DFT results

r²SCAN on HSE06 geometries run on wurtzite GaN (space group P63mc), Ga on N's site, charge +3, spin 1/2, about Cs symmetry, nucleus: Ga with 4 N at 1.92 to 1.96 Å, 4.63 Å from the atom with the most spin, mean of 2 alike (remark: this charge is never the stable one; the sign means little, as η is near 1) finished: nuclear quadrupole coupling constant (NQCC) of gallium-69 = 12.4 MHz